DFT results

| Crystal | Symmetry | Theory | Remark | Formation energy [eV/atom] |
|---|---|---|---|---|
| BaAuO2 | C2/m, monoclinic | DFT-PBEsol | - | -1.50 |
| ScSeCl | Pmmn, orthorhombic | r2SCAN+D3(BJ) | - | -2.21 |
| YSc3In2N6 | P3m1, trigonal | rev-vdW-DF2 | - | -1.31 |
| Ti3Ta2NbMo3Al3 | Cmm2, orthorhombic | DFT-PBEsol | - | -0.28 |
| YCuTe2O8 | P-1, triclinic | SOGGA | - | -1.47 |
| MgCdNb2S7 | C2, monoclinic | DFT-HSE06 | - | -0.87 |
| ordered In0.8Al0.2P | R3m, rhombohedral | TM | - | -0.22 |
| Ta3Nb3Mo2WMn3 | Imm2, orthorhombic | DFT-HSE06 | - | 0.28 |
| CsRbAsBr5 | Imm2, orthorhombic | SCAN+rVV10 | - | -1.46 |
| HfSeH2 | R3m, rhombohedral | DFT-HSE06 | - | -0.86 |
| PbGeS2 | R-3m, rhombohedral | RPA@r2SCAN | - | -0.40 |
| Zn3InGaS6 | R3m | r2SCAN+D3(BJ) | doubtful: the cells may differ in a second way, such as a distortion that only some of them made, so their differences needn't come from the stated change | -0.89 |